DFT results

r²SCAN+rVV10 gives clean beta-phase Ga2O3(010) substrate after PH3 adsorption (adsorbed without dissociation, 0.73/nm²) (remark: the surface is metastable, as it has a lower form) a shortest adsorbate–surface P–Ga distance of 2.42 Å and a largest P-H bond length change upon adsorption of -0.020 Å.